formula & space group & method & result \\
\hline
ScAlN₂ & P3m1 & r²SCAN & cell volume per atom 11.3 Å³/atom \\
TlBaLaSc2Se2S4 & P-1 & r²SCAN & magnetic moment per atom 0.00 Bohr magnetons per atom \\